Within PBE+D3(BJ), Bi2Pd (space group I4/mmm) (-1.2% biaxial strain in the (001) plane) is found to have a frequency of the lowest Γ-point optical mode (negative values denote imaginary frequencies) of 44.22 cm-1. In₃P₂As (space group Pmm2) was studied in PET-OMat-S+D3(BJ) (machine-learned potential), where its frequency of the lowest Γ-point optical mode (negative values denote imaginary frequencies) equals 41.61 cm-1.